First-principles data

Calculations on a two-dimensional (2D) nanosheet of trigonal HfTe$_2$ (hafnium(IV) telluride) [P$\bar{3}$m1] (number of layers: 5) with PBE+D3(BJ) yield a cleavage energy E$_{cl}$ of 0.6 J m-2.